First-principles data

r²SCAN+rVV10 run on pristine Mo(110), full inhibitor layer of benzotriazole (bound by benzotriazole → C6H5N3*), 1.54 nm² supercell, coverage of 2.0 molecules/nm² (remark: sensitive to the site) finished: mean length of the C-Mo bonds to the surface = 2.45 Å, mean length of the N-Mo bonds to the surface = 2.16 Å, mean Bader charge of a molecule's largest adsorbed fragment = -2.57 e, change in the cell's dipole moment from the uninhibited surface (positive if its positive end points outward) = 1.01 e Å